Calculated properties

Within r²SCAN+rVV10, ordered Sb₂Se₂.₆₂₅S₀.₃₇₅ (001) (space group P-1) is found to have a γ_surf of 0.2 J m-2.
WSi (space group P4/nmm) (compare: mixture) was studied in RPBE, where its V_RPBE equals 14.43 Å³/atom and its RPBE formation energy equals -0.231 eV/atom.
Within DFT-r2SCAN, cubic lead zirconate is found to have a G-modulus of 85 GPa and a Young's modulus of 219 GPa.
Within DFT-r2SCAN, AuPt₂Th₂ (space group P4/mbm) is found to have a net spin moment of 0.0 μB/atom.
Within r²SCAN+rVV10, InZnSbTe (01-15) (space group R3m) (remark: may be polar) is found to have a γ_surf of 0.6 J m-2.
BaO₃ (space group Aea2) was studied in DFT-r2SCAN, where its G-modulus equals 18 GPa and its Young's modulus equals 49 GPa.
Within the study of doping limits (r²SCAN, against HSE06's band edges), 2H-NbLiSe₂ (space group P6₃/mmc) is found to have an n-type doping limit below the CBM of 0.719 eV and a p-type dopability limit above the valence band edge of -1.93 eV.
Within HSEsol, Cu₂SrGeSe₄ (space group Ama2) is found to have a calculated band-gap energy of 1.8 eV.
The (11-1) surface of monoclinic HfO2 (space group P21/c) was studied in DFT-r2SCAN (remark: with the H2O split), where its ΔE_ads(H₂O) at a metal/metalloid cation site equals -1.52 eV and its adsorption energy difference (H₂O minus NH₃) at a metal or metalloid cation site equals -0.30 eV.
Within the study of adsorption in HSE06+D4 (starting from r²SCAN's structures), ordered AlSb₀.₁₂₅As₀.₈₇₅ (110) (space group F-43m) is found to have an O adsorption energy (HSE06+D4) of -0.17 eV, a S adsorption energy (HSE06+D4) of -0.43 eV and an oxygen adsorption energy minus sulfur adsorption energy using HSE06 with the D4 dispersion correction of 0.264 eV.
Within the study of doping limits (r²SCAN, against HSE06's band edges), BaSnAs₂O₈ (space group C2/m) is found to have an n-type doping limit below the CBM of 0.58 eV.
GdYPt (space group Pnma) was studied in DFT-r2SCAN, where its net spin moment equals 0.0 μB/atom.